Simulation summary

| Formula | Space group | Method | Result | experiment |
|---|---|---|---|---|
| YAP (yttrium orthoaluminate) | - | r2SCAN+rVV10 | density 5.39 g/cm³; cohesive energy 7.04 eV/atom | density 5.37 g/cm³ (perovskite, single crystal) |
| hexagonal B6Ti2V | No. 191 | r2SCAN meta-GGA | density 4.73 g/cm³; energy above competing phases 8 meV/atom; cohesive energy 6.68 eV/atom; states at Fermi level 0.27 per eV per atom | - |